[RPBE] tetragonal Fe7Co4Pt3 [P4/mmm]: net magnetization = 2.02 μB per atom
[DFT (PBEsol)] trigonal AlNb2AsS4 [P-3m1] (remark: doubtful: it includes the strain energy of another functional's geometry): E_f = -0.84 eV/atom